DFT results

Crystal; Case; Functional; Remark; Result
coherently strained Al0.5Ga0.5N on GaN(0001); mean line of the regular N atoms inside the Al0.5Ga0.5N in a stack; PBEsol ΔSCF on HSE06 geometries; "one small model of the interface; the alloy is an ordered stand-in; includes this model's interface dipole"; core-level shift (CLS) of N 1s from its mean binding energy at interior sites of the GaN -0.13 eV
amorphous Al2O3 with 7.2 OH per nm²; "reaction O-[C4H12NSi]* + Ru(EtCp)2 → O-Ru(EtCp)* + [C4H12NSi]EtCp (Ru(EtCp)2 = bis(ethylcyclopentadienyl)ruthenium) at a full inhibitor layer of bis(dimethylamino)dimethylsilane (bound by SiMe2(NMe2)2 + H* → SiC4H12N* + C2H7N; 1.8 per nm²), less one molecule per cell,, 1.11 nm² cell, gas at 10 Pa"; transition-state theory on r²SCAN+rVV10; "not checked against measurements; a higher saddle may lie on the way; from a constrained structure, not a true saddle; one patch of a glass that a learned potential made; the slab has a lower form; with estimated vibrations"; "log10 of the forward prefactor in s⁻¹ at 250 °C, with the adsorbed state as the initial state 12.1; log10 of the rate constant from the adsorbed state in s⁻¹ at 250 °C -28.0"
SiH3 on CoSi(100) with mixed Co/Si termination; periodic surface cell of 1.17 square nanometres; optB88-vdW//rev-vdW-DF2; not checked against measurements; "ΔE_f per adsorbate at 6.8 nm^-2 vs. SiH4(g) and H2(g), mean -0.73 eV; ΔE_f per adsorbate at 8.5 nm^-2 vs. SiH4(g) and H2(g), mean -0.40 eV"
V_O near the a-HfO2/a-InGaZnO4 interface; 0.7 Å from interface 1 in a-InGaZnO4, coordinated by 1 Hf, 1 In and 1 Zn; hybrid DFT (HSE06); "one site in one model; this method missed its lab check"; isotropic In-115 hyperfine coupling constant of the atom with the largest spin density, charge state +1 3367.6 MHz